- fluorinated (111)-oriented bixbyite Y₂O₃ surface with 3.1 μ-F per nm², surface Y atom (bonded to 5 O, and to O of the adsorbate; 1.4 Å below the adsorbate-free surface's top heavy atom; one of 3 alike) beside reacted HCOOH (split into CHO2 (on Y) and H (on O)), surface coverage 0.52 nm⁻²: PBEsol ΔSCF on r2SCAN+rVV10 geometries (remark: its lab check passed, but had no case like this; other products may be lower; less sure for a transition metal in a compound) EB(Y 3d5/2) − EB(substrate Y 3d5/2) 0.54 eV